DFT results

Within LAK on r²SCAN geometries, an In atom (neighbours O at 2.10, 2.11, 2.14, 2.19, 2.24 and 2.34 Å; nearest metal Ga at 2.94 Å; 8.13 Å from the defect) at an O vacancy holding one H (charge 0; as H on metal; the missing O was bonded to 2 Ga and 2 Zn; nearest metals Zn at 1.7 Å, Zn at 2.0 Å, Ga at 2.2 Å, Ga at 2.4 Å and Zn at 3.4 Å) in amorphous InGaZnO4 (remark: a learned potential made the glass; this form is never the stable one in HSE06) is found to have a local s spin magnetization inside the PAW sphere of 0.002 electrons, an α minus β p-electron population in the atom's PAW sphere of 0.001 electrons and an atomic d spin population ρd within the PAW radius of 0.001 electrons.